First-principles data

At the r²SCAN+rVV10 with HSE06 band edges level, a Si2N2O (110) (Cmc21)/ScN (100) (Fm-3m) heterostructure shows a valence band offset (Si2N2O relative to ScN) of -1.22 eV and a conduction band offset (Si2N2O relative to ScN) of 4.51 eV.
According to r²SCAN+rVV10 with HSE06 band edges, the TiO2-terminated SrTiO3 (001) (cubic perovskite structure)–Au (111) interface has an electron injection barrier of 0.81 eV.
At the r2SCAN meta-GGA level, the In0.5Ga0.5P/GaAs(001) heterojunction with an interfacial Cu interstitial (0.78×10¹⁴ atoms/cm²) shows an interfacial segregation energy relative to bulk GaAs of -0.21 eV and an interfacial segregation energy relative to bulk In0.5Ga0.5P of -0.04 eV.
According to r²SCAN+rVV10, the ZrRu (100) (Pm-3m)/LiCoO2 (10-14) (R-3m) interface has a shortest interatomic distance across the interface of 2.10 Å and an interface dipole of 0.81 eV.
According to r²SCAN+rVV10 with HSE06 band edges, a ScGe (010) (Cmcm) contact to CaTiO3 (010) (Pnma) (remark: this method failed a lab check: a barrier's change between two metals on one substrate) has an electron injection barrier of 0.31 eV and a hole injection barrier of 3.61 eV.
According to r²SCAN+rVV10, the Ta-terminated Ta2B (001) (CuAl2 structure)–Ir (001) interface (remark: this method failed its lab check) has a separation work of 6.68 J/m2, a work of adhesion (capped at twice the metal surface energy) of 6.68 J/m2 and an equilibrium wetting angle θeq of 28 °.
At the r²SCAN+rVV10 with HSE06 band edges level, a HgCdTe2 (100) (P-4m2) [zincblende (110)]/AlGaAs2 (112) (P-4m2) [zincblende (110)] heterostructure shows a valence band offset (HgCdTe2 relative to AlGaAs2) of 0.22 eV and a conduction band offset (HgCdTe2 relative to AlGaAs2) of -1.10 eV.
According to r²SCAN+rVV10, the Mo2N (001) (anti-anatase structure)–Al (111) interface (remark: this method failed its lab check) has a separation work of 2.81 J/m2, a work of adhesion (capped at twice the metal surface energy) of 2.06 J/m2 and an equilibrium wetting angle θeq of 0 °.